Simulation summary

* zirconium cobalt phosphide (ZrCo2P2) in No. 164, at a pressure of 4.5 GPa: WC min. optical phonon freq. at Γ (imag. as negative) 174.9 cm-1
* CaF2-type NiSi2, shear strain of +2.25% between the [110] and [001] directions: HSE06 min. optical phonon freq. at Γ (imag. as negative) 301.8 cm-1
* SrBeSbH in P3m1, +1.5% uniaxial strain along [0001]: PET-MAD-S 1.6 (machine-learned potential) min. optical phonon freq. at Γ (imag. as negative) 117.8 cm-1
* Ru3PtAl4 in Pmmm: r2SCAN min. optical phonon freq. at Γ (imag. as negative) 100.5 cm-1